Simulation summary

ZnAu₂Al in No. 194, in the unit cell of MgAu₂Al / DFT-HSE06 / electronic density of states near the Fermi level (within about 0.2 eV) 0.184 states/eV per atom
FrTl₂NbS₄ in No. 121 / mBEEF / heat of formation -1.0 eV per atom
Ga₃BNAs₃ in No. 38 / PET-OMAD-S (machine-learned potential) (remark: without LO-TO splitting) / ω_max(Γ) 659 cm-1
LiNbO3-type ZnTiO₃, -1.5% uniaxial strain parallel to [0001] / r²SCAN+D3(BJ)-ATM / strain-induced change in total energy 1.546 meV atom⁻¹ / uniaxial stress (tension positive) -3.241 GPa
HfCu₂ in No. 191, (0001) in-plane biaxial strain of +1.5% / DFT-r2SCAN (remark: doubtful) / strain-induced change in total energy 5.696 meV atom⁻¹
RbCs₂As in No. 225 / AM05 / heat of formation -0.1 eV per atom
NaCaSeCl in R3m / DFT-r2SCAN (remark: doubtful) / harmonic mean of the directional hole effective masses 1.002 m_0
Be₂SeTe in No. 122, (100) in-plane biaxial strain of +1.5% / B3PW91 / calculated band-gap energy 3.3 eV
SnMg₃SeTe₃ in No. 25 / r²SCAN+rVV10 / atomic volume 34 Å³ per atom
Zn₂Y₂Cu₂As₃P in No. 8 / DFT-PBEsol / atomic volume 18 Å³ per atom
Mg2CoZnCu2 in C2/m / DFT-r2SCAN / atomic volume 14 Å³ per atom
AgAlGeSe₄ in No. 82 / DFT-PBEsol / second-order elastic constant C13 31.10 GPa / second-order elastic constant C33 53.63 GPa / second-order elastic constant C44 27.92 GPa / Hill-averaged Poisson ratio 0.274 / aggregate compressional wave velocity VP 3.497 km/s / shear sound speed (polycrystalline) 1.952 km/s
Sc₃ZrO in No. 221, in the unit cell of Y₃ZrO / DFT-r2SCAN / electronic density of states near the Fermi level (within about 0.2 eV) 1.841 states/eV per atom
La5YAu4Cd2 in I4mm / OFR2 (remark: doubtful: it includes the strain energy of another functional's geometry) / heat of formation -0.6 eV per atom
CuCdGaTe₃ in No. 8 / DFT-r2SCAN / electron band mass 0.06 m_0
RhAl₃ in No. 194 / PET-OMat-S (machine-learned potential) / second-order elastic constant C44 41.81 GPa / Hill-averaged Poisson ratio 0.326 / aggregate compressional wave velocity VP 6.373 km/s / shear sound speed (polycrystalline) 3.240 km/s / elastic Debye temperature θD 433.1 K
wurtzite AlAs / SCAN / ΔE relative to the ZB phase 7.96 meV atom⁻¹
MgSnN2 in Cm, on the lattice of MgGeN2 / DFT-r2SCAN / static relative permittivity 9
Rb2SiCl6 in Fm-3m / WC / atomic volume 26 Å³ per atom
MoSTe in No. 8, [010] axis strained by +3%, remaining dimensions unchanged / rVV10 / strain-induced change in total energy 8.790 meV atom⁻¹ / uniaxial stress (tension positive) 3.955 GPa
CdZnS₂ in No. 186 / GW (G0W0 from HSE06) / calculated Eg^dir 2.904 eV
CsSbS2 in R3m / DFT-PBEsol (remark: without LO-TO splitting) / ω_max(Γ) 250 cm-1
CaBe5As4 in P-3m1 / DFT (LDA) / atomic volume 15 Å³ per atom
Hg₄ZnSe₂Te₃ in No. 160, (112̄0) in-plane biaxial strain of -1% / DFT-PBEsol / atomic volume 31 Å³ per atom
Hg₂MnZnS₂Se₂ in No. 1 / MACE-MPA-0 (machine-learned potential) / bulk modulus B0 47 GPa
β-Ti₃Au / HISS+SOC / minimum optical phonon frequency ω_min at the Γ point (imaginary modes negative) 113.7 cm-1
Ta₂CrIr in No. 123, (001) in-plane biaxial strain of -3.6% / PBEsol+DMFT / maximum PM-phase persistent d-shell moment 0.073 Bohr magnetons / largest instantaneous d-shell moment m_inst 1.742 Bohr magnetons / quasiparticle mass enhancement 1/Z 1.054
InSnCu4 in F-43m / MS0 / atomic volume 15 Å³ per atom
NiSiO₃ in No. 161 / DFT-HSE06 / calculated band-gap energy 5.1 eV
Ta₃MoCo₂ in No. 42 / DFT-r2SCAN / theoretical density 14.03 g/cc / average nearest-neighbor distance 2.538 Å / lattice parameter a 4.910 Å / length of lattice vector b 8.642 Å / c-axis lattice parameter 8.445 Å / average distance from the Ta site to its 15 nearest neighbors 2.946 Å
Li₂GaAlSe₂S₂ in No. 5 / DFT-PBEsol / elastic Debye temperature θD 292.1 K
ScFClI in R3m / HSE06+D3(BJ) / minimum optical phonon frequency ω_min at the Γ point (imaginary modes negative) 99.18 cm-1